Compound  Space group  Theory  Result
ZnTiN2  Pmc21, no. 26  r2SCAN  formation energy per atom -1.1 eV/atom
LaB2C4  Cmmm, no. 65  PBEsol  average linear CTE at room temperature from full quasi-harmonic PBEsol calculations 4.1 10⁻⁶/K; fraction of the positive thermal expansion canceled by negative-Grüneisen modes at room temperature (PBEsol) 6 %
RaBaCu4As4  P4/mmm, no. 123  r2SCAN  formation energy per atom -0.6 eV/atom
Ti3Te  Pm-3n, no. 223  PBEsol  cell volume per atom 17 Å³ per atom
ScIn  P4/mmm, no. 123  r2SCAN  cell volume per atom 22 Å³ per atom
Na3Ga5S6  C2/m, no. 12  r2SCAN  cell volume per atom 22 Å³ per atom
Cu2CdSiS4  Pmn21  HSE06 with spin-orbit coupling  offset of the lowest direct bandgap above the fundamental bandgap (HSE06 hybrid functional with spin–orbit interaction) 0.00 eV; HSE06 band gap reduction due to spin-orbit coupling 0.01 eV
ilmenite AgSbO3  R-3, no. 148  r2SCAN+rVV10 with independent particles and HSE06's gap  high-frequency dielectric constant ε∞ in the independent-particle approximation 4.08; polarization-dependent absorption edge shift 0.64 eV; maximum theoretical power conversion efficiency (PCE) of a solar absorber layer 500 nm thick 17.4 %; absorption coefficient at 589 nm 0.89 per μm
ordered PbZr0.5Ti0.5O3  I4mm, no. 107  HSE06  computed minimum direct band gap 3.86 eV
LiNi3Al4  P4/mmm  phonons alone in r2SCAN, at 300 K  r2SCAN electron mean free path at room temperature 12.5 nm
PbY4Ge3O14  R-3m, no. 166  DD-r2SCANH with spin-orbit coupling  energy by which the lowest direct gap exceeds the band gap with the DD-r2SCANH functional 0.01 eV
Al2SnSb2  Pnma, no. 62  HSE06+D3  computed minimum direct band gap 1.25 eV; theoretical density 4.72 g cm⁻³; signed distance to the hull of all other phases (positive above) 39 meV/atom